Computed values

The reaction Hf(NEtMe)4 → HfC12H32N4(H)* (in which the surface's O-H bond parts, with what it took from the surface in brackets; Hf(NEtMe)4 = tetrakis(ethylmethylamido)hafnium) at a full inhibitor layer of bis(dimethylamino)dimethylsilane (bound by SiMe2(NMe2)2 + H* → SiC4H12N* + C2H7N; 1.7 per nm²) on amorphous HfO$_{2}$ film surface with an areal OH density of 6.7/nm² (1.19 nm² surface unit cell, gas-phase pressure of 10 Pa) was studied in transition-state theory on optB88-vdW//r2SCAN+rVV10 (remark: not checked against measurements; a product has no bond to the surface, and might desorb; one patch of a glass that a learned potential made; the product can fall back, so it assumes a further step that takes 1 s; with estimated vibrations), where its log10 of the net rate per site in s⁻¹, ignoring competing reactions (150 °C) equals -6.9, its log10 of the net rate per site in s⁻¹, ignoring competing reactions (250 °C) equals -9.1 and its log10 of the net rate per site in s⁻¹, ignoring competing reactions (350 °C) equals -10.6.